DFT results

r2SCAN run on Cu1 Pt1 Ti1 Zn1 (#216) finished: DOS at E_F with SOC = 0.69 per eV per atom, E_coh with spin-orbit coupling = 4.34 eV per atom
r2SCAN run on La3 Pt2 Si3 (#63) finished: second-order elastic constant C11 = 168 GPa, second-order elastic constant C12 = 64.4 GPa, second-order elastic constant C13 = 61.4 GPa, second-order elastic constant C22 = 135 GPa, second-order elastic constant C23 = 56.9 GPa, second-order elastic constant C33 = 136 GPa